First-principles data

Compound  Space group  Case  Method  Remark  Result
C14H12O8S4  P-1  -  r²SCAN  -  theoretical smallest direct gap 0.930 eV
TaSr2NO3  Immm, #71  under 4 GPa  r²SCAN  -  volume 14.4 Å³/atom
CoLa2SrBaTe2O12  R3, #146  -  r²SCAN  doubtful  hole mass (harmonic mean over directions) 7.687 m_e
Pt4Cr  P-1, #2  (100) plane strained biaxially by -3.6%, remaining dimensions unchanged  LDA  -  theoretical band gap 0.00 eV
MoTiP2  P63/mmc, #194  -  r²SCAN  -  bulk modulus 180 GPa
MgCd5S3Te3  Cm, #8  -  r²SCAN  -  volume 29.6 Å³/atom
AlMg2NaSe4  I-42m, #121  -  r²SCAN  without LO-TO splitting  highest zone-center phonon 361 cm-1
FeMn5Ni6  C2/m, #12  -  MACE-MPA-0 (machine-learned potential)  -  formation energy 0.00 eV/atom
GaAu2Mn  Fm-3m, #225  -  LDA+SOC  -  density of states within about 0.2 eV of the Fermi level 0.438 states/eV per atom; largest spin moment on one atom 3.658 μB; largest orbital moment on one atom, in size 0.015 μB
CuYF6  R-3, #148  -  rSCAN  doubtful: it includes the strain energy of another functional's geometry  formation energy -3.03 eV/atom
HgPbBaO2Cl2  Cm, #8  keeping the BaPbHgO2Br2 lattice  PBEsol  -  electron effective mass 0.83 m_e
CS2  Cmce  at 3 GPa  PBEsol+D3  doubtful  electron effective mass 1.02 m_e
C16H12N2O8PtS4  P-1, #2  under 2 GPa  r²SCAN+D3(BJ)  without LO-TO splitting  highest zone-center phonon 3259 cm-1
C2H8ClN5O  P-1  -  LDA  -  hole mass (harmonic mean over directions) 3.639 m_e
ordered Mg0.5Cd0.5Se0.5Te0.5  P3m1, #156  -  PBEsol  without LO-TO splitting  highest zone-center phonon 286 cm-1
Ge2Si7C  Imm2, #44  -  PBEsol  without LO-TO splitting  highest zone-center phonon 531 cm-1
MoZn2O4  C2/c, #15  -  MACE-MPA-0 (machine-learned potential)  -  bulk modulus 58 GPa
Sc5PdSn4  P4/mmm  -  PBEsol+DMFT  -  largest lasting moment of a d shell in the paramagnet 0.000 μB; largest instantaneous moment of a d shell 0.745 μB; mass enhancement of the quasiparticles 1.001
TiZrHfTe6  Cm, #8  +1% [010] uniaxial strain  rev-vdW-DF2  -  density of states within about 0.2 eV of the Fermi level 0.372 states/eV per atom; energy relative to the unstrained cell 0.553 meV/atom; uniaxial stress, positive in tension 0.657 GPa
MoTaN  P4/nmm, #129  -  HSE12  -  density of states within about 0.2 eV of the Fermi level 0.177 states/eV per atom
RuK2F6  P-3m1, #164  -  HSE06  -  largest spin moment on one atom 1.657 μB
Cu5TiAs  P4/mmm, #123  -  r²SCAN  -  formation energy 0.11 eV/atom
CoPtFe5Mn  Amm2, #38  -  PBEsol+DMFT  -  largest lasting moment of a d shell in the paramagnet 3.170 μB; largest instantaneous moment of a d shell 3.424 μB
ErSeBr  Pmmn, #59  -  rVV10  not the ground state  volume 30.6 Å³/atom